Computed values

compound & space group & case & functional & remark & result \\
\hline
Li2GeSe2Te & Imm2, orthorhombic & - & SevenNet-0 (machine-learned potential) & - & atomic volume 26.2 Å³/atom \\
ordered AgAlSeTe0.5S0.5 & P1, triclinic & - & DFT (r2SCAN) & - & computed lowest direct bandgap 1.835 eV \\
ScAgGa & Cmcm, orthorhombic & - & optPBE-vdW & - & atomic volume 18.9 Å³/atom \\
Ba3Sr3B2P2O6 & P-6m2 & - & hybrid DFT (HSE06) & - & computed bandgap 2.73 eV \\
Si4Ge2SnC & Cm & - & DFT (LDA) & doubtful: it includes the strain energy of another functional's geometry & ΔH_mix relative to Si2GeSn (Cm) and Si2GeC (Cm) 143.4 meV atom⁻¹ \\
Sr2PdPtGe6 & Amm2, orthorhombic & - & MACE-MPA-0 (machine-learned potential) & - & atomic volume 21.3 Å³/atom \\
Zr4AlGa & I422 & - & DFT (r2SCAN) & - & atomic volume 20.7 Å³/atom \\
SrPb2SnO & P4/mmm & - & DFT (PBEsol) & - & formation energy from the elements -0.84 eV per atom \\
Mg3AlN3 & P4/mmm, tetragonal & - & DFT (r2SCAN) & without LO-TO splitting & highest optical phonon frequency at Γ 983 cm⁻¹ \\
ordered WS0.5Te0.25Se1.25 & Cm, monoclinic & - & r2SCAN+rVV10 & - & atomic volume 20.6 Å³/atom \\
ZrNi2Si2 & I4/mmm & +2.4% biaxial strain in the (001) plane & HISS & without LO-TO splitting & highest optical phonon frequency at Γ 481 cm⁻¹ \\
Mg5CdHfO8 & Immm, orthorhombic & - & DFT (r2SCAN) & - & ρ 5.400 g/cc; mean distance to the closest neighbouring atom 2.115 angstrom; lattice parameter a 6.122 angstrom; unit-cell parameter b 6.224 angstrom; cell length c 8.721 angstrom; mean interatomic distance between magnesium and its 6 nearest neighbouring atoms 2.166 angstrom \\
NbV5In2 & I4/mmm, tetragonal & - & MACE-MPA-0 (machine-learned potential) & - & atomic volume 16.1 Å³/atom \\
K6OPo2 & P-3m1, trigonal & - & rev-vdW-DF2 & - & electron band mass 0.20 m_e \\
ZrTaNb & I4mm, tetragonal & on the lattice of TiTaNb & DFT (PBEsol) & - & basal-plane ρλ 4.765 10⁻¹⁶ Ω m²; ρ0λ along c 6.754 10⁻¹⁶ Ω m² \\
Cs2Mg2PBi & P4mm, tetragonal & - & PET-MAD-S 1.6 (machine-learned potential) & - & softest optical mode frequency at q = 0 (negative if unstable) 51.69 cm⁻¹; mean phonon thermal conductivity κph at a temperature of 300 K 1.813 W/mK; lattice thermal conductivity κ⊥ (normal to c) at 300 K 2.386 W/mK; c-axis κ_lat at 300 K 0.666 W/mK; orientation-averaged phonon thermal conductivity at 300 K for isotopically pure material 1.825 W/mK \\